{"formula": "RbLuCoO3", "sg": "Cmcm", "xc": "r2SCAN+U", "highest spin moment in any atom-centred sphere [μ_B]": 2.38}
{"formula": "PtCrTe4", "sg": "P2/m", "xc": "r2SCAN+rVV10", "highest spin moment in any atom-centred sphere [μ_B]": 3.05}